DFT results

Crystal  Case  Theory  Remark  Base-10 logarithm of the reaction probability per incident gas molecule at 300 °C, if not blocked by the layer
reaction Ru(EtCp)2* → Ru(cyclo[C(CH2CH3)CCHCHCH])(EtCp)* + H* on Ru(10-15) precovered with 5.9 O per nm²  1.69 nm² cell  harmonic transition-state theory on r2SCAN+rVV10//rev-vdW-DF2  the same calculation in rev-vdW-DF2 missed its lab check on clean surfaces' barriers; the layer rearranges into a higher form than its reference, and a lower one may exist; the search may have missed a lower arrangement of the layer; may be too fast, as any rise to the separated fragments isn't counted  0.0
MoOCl$_4$* → MoCl$_4$* + O* on Mo(321) precovered with 7.2 Cl/nm²  1.11 nm² cell  harmonic transition-state theory on r2SCAN+rVV10//rev-vdW-DF2  the same calculation in rev-vdW-DF2 missed its lab check on clean surfaces' barriers; the layer rearranges into a higher form than its reference, and a lower one may exist; any barrier to entering the layer is left out; further bonds break past the saddle  0.0